Computed values

crystal & symmetry & method & result & lab value \\
\hline
tetragonal AlLiO2 & I41/amd & the Bethe-Salpeter equation (on r²SCAN's bands) & total oscillator strength per unit volume of the lowest-energy bright exciton 8.50 per nm³; oscillator strength of the first bright exciton along its strongest polarization direction 12.7 per nm³; S_1 exciton binding energy (BSE) 0.630 eV; energy of the first bright exciton relative to the lowest singlet exciton 0.000 meV & - \\
monoclinic ClMgO2Sb & P21/m & the Bethe-Salpeter equation (on r²SCAN's bands) & total oscillator strength per unit volume of the lowest-energy bright exciton 1.49 per nm³; singlet–triplet exchange splitting of the lowest exciton 433.0 meV; oscillator strength of the first bright exciton along its strongest polarization direction 4.5 per nm³; S_1 exciton binding energy (BSE) 0.587 eV; energy of the first bright exciton relative to the lowest singlet exciton 22 meV & - \\
tetragonal B2H8Zn & I4122 & the Bethe-Salpeter equation (on r²SCAN's bands) & total oscillator strength per unit volume of the lowest-energy bright exciton 3.30 per nm³; singlet–triplet exchange splitting of the lowest exciton 399.5 meV; oscillator strength of the first bright exciton along its strongest polarization direction 9.9 per nm³; S_1 exciton binding energy (BSE) 1.624 eV; energy of the first bright exciton relative to the lowest singlet exciton 0.000 meV; offset above S_1 of the lowest singlet exciton that is not optically dark 0.000 meV & - \\
trigonal H6LiRb2Rh & P-3m1 & the Bethe-Salpeter equation (on r²SCAN's bands) & total oscillator strength per unit volume of the lowest-energy bright exciton 0.87 per nm³; singlet–triplet exchange splitting of the lowest exciton 295.6 meV; oscillator strength of the first bright exciton along its strongest polarization direction 1.3 per nm³; S_1 exciton binding energy (BSE) 2.164 eV; energy of the first bright exciton relative to the lowest singlet exciton 1334 meV & - \\
alpha-LiGaO2 & R-3m & the Bethe-Salpeter equation (on r²SCAN's bands) & total oscillator strength per unit volume of the lowest-energy bright exciton 1.07 per nm³; singlet–triplet exchange splitting of the lowest exciton 92.2 meV; oscillator strength of the first bright exciton along its strongest polarization direction 3.2 per nm³; S_1 exciton binding energy (BSE) 0.502 eV; energy of the first bright exciton relative to the lowest singlet exciton 84 meV; offset above S_1 of the lowest singlet exciton that is not optically dark 84 meV & - \\
orthorhombic AlPS4 & P222 & the Bethe-Salpeter equation (on r²SCAN's bands) & total oscillator strength per unit volume of the lowest-energy bright exciton 0.32 per nm³; singlet–triplet exchange splitting of the lowest exciton 318.5 meV; oscillator strength of the first bright exciton along its strongest polarization direction 1.0 per nm³; S_1 exciton binding energy (BSE) 1.203 eV; energy of the first bright exciton relative to the lowest singlet exciton 818 meV & - \\
ilmenite CdTiO3 & R-3 & the Bethe-Salpeter equation (on r²SCAN's bands) & total oscillator strength per unit volume of the lowest-energy bright exciton 0.18 per nm³; singlet–triplet exchange splitting of the lowest exciton 110.8 meV; oscillator strength of the first bright exciton along its strongest polarization direction 0.3 per nm³; S_1 exciton binding energy (BSE) 0.577 eV; energy of the first bright exciton relative to the lowest singlet exciton 0.000 meV; offset above S_1 of the lowest singlet exciton that is not optically dark 0.000 meV & - \\
NaSb3O4Cl2 & Amm2 & the Bethe-Salpeter equation (on r²SCAN's bands) & total oscillator strength per unit volume of the lowest-energy bright exciton 0.44 per nm³; singlet–triplet exchange splitting of the lowest exciton 187.6 meV; oscillator strength of the first bright exciton along its strongest polarization direction 1.3 per nm³; S_1 exciton binding energy (BSE) 0.346 eV; energy of the first bright exciton relative to the lowest singlet exciton 0.000 meV; offset above S_1 of the lowest singlet exciton that is not optically dark 0.000 meV & - \\
Li4CaN3H3 & Imm2 & the Bethe-Salpeter equation (on r²SCAN's bands) & total oscillator strength per unit volume of the lowest-energy bright exciton 1.17 per nm³; singlet–triplet exchange splitting of the lowest exciton 204.7 meV; oscillator strength of the first bright exciton along its strongest polarization direction 3.5 per nm³; S_1 exciton binding energy (BSE) 0.651 eV; energy spacing from the lowest singlet (S_1) to the first bright excitonic state 0.000 meV & - \\
tetragonal Al2GaLi3O6 & P43212 & the Bethe-Salpeter equation (on r²SCAN's bands) & total oscillator strength per unit volume of the lowest-energy bright exciton 0.24 per nm³; singlet–triplet exchange splitting of the lowest exciton 158.0 meV; oscillator strength of the first bright exciton along its strongest polarization direction 0.4 per nm³; S_1 exciton binding energy (BSE) 0.816 eV; energy of the first bright exciton relative to the lowest singlet exciton 73 meV; offset above S_1 of the lowest singlet exciton that is not optically dark 73 meV & - \\
orthorhombic Al4BaO7 & Pnma & the Bethe-Salpeter equation (on r²SCAN's bands) & total oscillator strength per unit volume of the lowest-energy bright exciton 0.15 per nm³; singlet–triplet exchange splitting of the lowest exciton 119.9 meV; oscillator strength of the first bright exciton along its strongest polarization direction 0.5 per nm³; S_1 exciton binding energy (BSE) 0.724 eV; energy of the first bright exciton relative to the lowest singlet exciton 212 meV; offset above S_1 of the lowest singlet exciton that is not optically dark 112 meV & - \\
rhombohedral CdCl2 & R-3m & the Bethe-Salpeter equation (on r²SCAN's bands) & total oscillator strength per unit volume of the lowest-energy bright exciton 0.91 per nm³; singlet–triplet exchange splitting of the lowest exciton 182.7 meV; S_1 exciton binding energy (BSE) 0.672 eV; energy of the first bright exciton relative to the lowest singlet exciton 188 meV & exciton binding energy 0.5 eV \\